Simulation summary

formula; space group; theory; incompressibility [GPa]
Li2SbSeTe3Y; Pm; GGA-PBEsol; 35
BaTiP2; R-3m; PET-OMat-S (machine-learned potential); 69
Al5CoRh4; P4/m; MACE-MPA-0 (machine-learned potential); 201
BaO3Te; P2_1/m; GGA-PBEsol; 49
MgCd3SeTe2S; Pm; LDA; 50
GaAsO4; F-43m; GGA-PBEsol; 102
Ge2IrNi2Pt; P4mm; PET-OMat-S (machine-learned potential); 200
Hf2NS; P63/mmc; SevenNet-0 (machine-learned potential); 162
RuTaO4; I41md; SevenNet-l3i5 (machine-learned potential); 239
BiNbTiV; I4/mmm; GGA-PBEsol; 139
V2Pt3; I4/mmm; HSE; 271
AsCdGe2MgP3; P1; HISS; 76
AuCe2Si2Zn; P-6m2; SevenNet-0 (machine-learned potential); 81
Cd5HgSe2Te4; P3m1; GGA-PBEsol; 44
CdMg3O4; P-6m2; SevenNet-0 (machine-learned potential); 114
Al2AsBi2In; P3m1; HSE; 48
HfNi2P2; P-3m1; GGA-PBEsol; 180
Al3Bi3Cd2Se3Zn; Cm; GGA-PBEsol; 47
Cs2H6Si; Fm-3m; GGA-PBEsol; 19
Al2CaZn2; P4/nmm; PET-OMat-S (machine-learned potential); 57
Ga4NbNi4Ta3; P-43m; GGA-PBEsol; 181
MoPd5; Cmmm; GGA-PBEsol; 221
IrMgSc2; P4/mmm; GGA-PBEsol; 72
Hg4S2SeTe; Amm2; Stillinger-Weber (force field); 56